According to DFT (r2SCAN), RhPtIn in P6$_3$/mmc has a number of electrons in occupied 5p states per In atom of 2.0 and an occupied In 5p band center relative to the Fermi level of -4.06 eV.